- Ti2Rh5Al in Pbam, dilute Mo solute: r2SCAN enthalpy of dissolution per Mo atom -0.15 eV, molybdenum solution energy E_sol at saturation 0.20 eV, V(cell with one Mo solute) − V(pristine cell) 0.9 Å³
- TiHf3N in C2/m, dilute solid solution of molybdenum: r2SCAN enthalpy of dissolution per Mo atom 0.43 eV, molybdenum solution energy E_sol at saturation 0.66 eV, V(cell with one Mo solute) − V(pristine cell) -6.9 Å³
- TiZrN2 in R-3m, dilute solid solution of molybdenum: r2SCAN enthalpy of dissolution per Mo atom 0.05 eV, molybdenum solution energy E_sol at saturation 0.25 eV, V(cell with one Mo solute) − V(pristine cell) -3.6 Å³
- Ti6C5 in C2/m, dilute Mo solute: r2SCAN enthalpy of dissolution per Mo atom 0.07 eV, molybdenum solution energy E_sol at saturation 0.07 eV, V(cell with one Mo solute) − V(pristine cell) -0.4 Å³
- Co2FeMn in P4/mmm, dilute solid solution of molybdenum: r2SCAN enthalpy of dissolution per Mo atom 0.14 eV, molybdenum solution energy E_sol at saturation 0.14 eV, V(cell with one Mo solute) − V(pristine cell) 6.6 Å³
- Co5Fe6Mn in Cmmm, dilute solid solution of molybdenum: r2SCAN enthalpy of dissolution per Mo atom 0.58 eV, molybdenum solution energy E_sol at saturation 0.58 eV, V(cell with one Mo solute) − V(pristine cell) 3.8 Å³
- Zr2HfN3 in P-3m1, dilute solid solution of molybdenum: r2SCAN enthalpy of dissolution per Mo atom 0.24 eV, molybdenum solution energy E_sol at saturation 0.27 eV, V(cell with one Mo solute) − V(pristine cell) -2.5 Å³
- rock-salt hafnium nitride in Fm-3m, dilute solid solution of molybdenum: r2SCAN enthalpy of dissolution per Mo atom 1.55 eV, molybdenum solution energy E_sol at saturation 1.82 eV, V(cell with one Mo solute) − V(pristine cell) -2.1 Å³